The (100) surface of Cs4RhO4 (I4/m) (4.3 Å film) was studied in WC (remark: not the ground state), where its ionization potential (IP) equals 1.07 eV.
The (11-20) surface of In3AlAs4 (P3m1) (6.3 Å film) was studied in HISS, where its ionization potential (IP) equals 5.90 eV.
a (100)-oriented K2CuVS4 surface (Fddd) (6.7 Å slab) was studied in HSEsol (remark: doubtful), where its ionization potential (IP) equals 4.19 eV.
Within LDA, a 2D sheet of titanium(II) chloride (Fmm2) (3L) is found to have an ionization potential (IP) of 4.42 eV.